crystal & symmetry & system & theory & remark & net spin moment of the cell [μB] & largest spin moment on one atom [μB] \\
\hline
tetragonal GeO₂ & - & v_{Ge}⁰ defect, 24-atom supercell & DFT (PBEsol) & doubtful: the moment doesn't fit the electron count, so bands are partly filled on this k-mesh & 3.657 & 0.495 \\
MnS & R3̄m & Nᵢ⁰ defect, 28-atom supercell & PBE+U & - & 1 & 4.456 \\
Nb₂SrBa₃O₉ & P3̄m1 & Mo_{Nb} defect, 1 out of 4 & DFT (PBEsol) & doubtful: the moment doesn't fit the electron count, so bands are partly filled on this k-mesh & 0.500 & 0.395 \\
NbTaLu₂O₈ & P2 & v_{Lu}⁰ defect (site 1 of 2), 24-atom supercell & DFT (PBEsol) & - & 2.999 & 0.463 \\
ZrHf₃O₈ & P4̄m2 & v_{Zr}⁰ defect, 48-atom supercell & DFT (PBE) & doubtful & 4.001 & 0.546 \\
PbCdI4 & R-3m & In substituting for Pb, 1 in 4 & vdW-DF & doubtful: the moment doesn't fit the electron count, so bands are partly filled on this k-mesh & 0.778 & 0.243 \\
AuCu2I3 & P3m1 & neutral Cu vacancy (site 2 of 4), 36-atom cell & DFT (PBEsol) & doubtful & 0.480 & 0.052 \\
AlGaN₂ & Cm & v_{Al}⁰ defect (site 1 of 3), 36-atom supercell & DFT (PBE) & - & 3 & 0.438 \\
ZnCo2S4 & I41/amd & Sb substituting for Zn, 1 in 4 & DFT (LDA) & doubtful & 0.003 & 0.000 \\
gray Se & - & Hᵢ⁰ defect, 27-atom supercell & PBE+D3(BJ) & doubtful: it relaxed to a cell whose proportions differ from the given one's by over 8% & 0.333 & 0.079 \\
InAs & - & Ge_{As} defect, 1 out of 16 & DFT (PBE) & doubtful & 0.447 & 0.040 \\
SbAsO4 & - & F substituting for O (site 3 of 3) in a sheet, 1 in 16 & DFT (r2SCAN) & - & 1 & 0.248 \\
cubic Y₂O₃ & Ia3̄ & Hᵢ⁰ defect, 40-atom supercell & DFT (PBEsol) & - & 1 & 0.142 \\
S & P3₂21 & Sb_{S} defect, 1 out of 27 & mBJ & - & 1 & 0.385 \\
Ta₂O₅ & Pmmn & N_{O} defect (site 3 of 3), 10% N-doped & rSCAN & doubtful & 1 & 0.546 \\
K₄Br₃Cl & Im3̄m & S_{Br} defect, 1 out of 12 & DFT (r2SCAN) & - & 1 & 0.742 \\
Cd₃S₂Se & C2 & Bi_{Se} defect, 1 out of 4 & r²SCAN+D4 & doubtful: the moment doesn't fit the electron count, so bands are partly filled on this k-mesh & 0.778 & 0.239 \\
Al2SeS & - & I substituting for Se in a sheet, 1 in 9 & DFT (LDA) & doubtful: the moment doesn't fit the electron count, so bands are partly filled on this k-mesh & 0.573 & 0.011 \\
B2 CsCl & - & Clᵢ⁰ defect, 32-atom supercell & DFT (PBEsol) & - & 1 & 0.368 \\
AlGaP₂ & P3m1 & v_{Al}⁰ defect, 36-atom supercell & DFT (PBE) & - & 1.086 & 0.204 \\
Sn₂ZnMgO₆ & R3 & Cu_{Zn} defect, 1 out of 4 & DFT (r2SCAN) & - & 1 & 0.683 \\
SiC & P3m1 & P_{C} defect (site 1 of 5), 1 out of 20 & PW91 & doubtful & 0.123 & 0.013 \\
MgZnO2 & P3m1 & Ga substituting for Zn (site 3 of 3), 16.7% Ga & DFT (PBEsol) & doubtful & 0.146 & 0.040 \\
Al₅GaAs₆ & Pmm2 & v_{As}⁰ defect (site 2 of 4), 24-atom supercell & DFT (PBE) & doubtful & 0.224 & 0.025 \\
CrSi2 & P6422 & P substituting for Si, 1 in 18 & DFT (LDA) & doubtful: the moment doesn't fit the electron count, so bands are partly filled on this k-mesh & 0.849 & 0.251 \\
ZrTiO4 & I-4m2 & Nb substituting for Ti, under -1% of biaxial strain in the (001) plane, 1 in 5 & DFT (LDA) & doubtful & 0.111 & 0.017 \\
InAl₂Y₃N₆ & P31m & v_{N}⁰ defect (next to 1 In and 3 Y), 36-atom supercell & DFT (PBEsol) & doubtful: the moment doesn't fit the electron count, so bands are partly filled on this k-mesh & 0.860 & 0.067 \\
SnHfSe₄ & P3̄m1 & Cl_{Se} defect (next to 3 Hf), 1 out of 16 & PBE+D3(BJ) & doubtful & 0.332 & 0.055 \\
Pt₂Ti₂GeSi & P4̄m2 & As_{Ge} defect, 1 out of 4 & hybrid DFT (HSE06) & doubtful & 0.495 & 0.055 \\
MoWSe₂Te₂ & P3m1 & v_{Se}⁰ defect (site 3 of 4), 36-atom supercell & DFT (r2SCAN) & doubtful & 0.105 & 0.031 \\
TaLi₂PO₆ & R3 & v_{P}⁰ defect, 40-atom supercell & DFT (PBEsol) & doubtful & 0.014 & 0.002 \\
Si2GeN4 & P21/m & O substituting for N (site 4 of 4), 1 in 16 & DFT (LDA) & - & 0.999 & 0.322 \\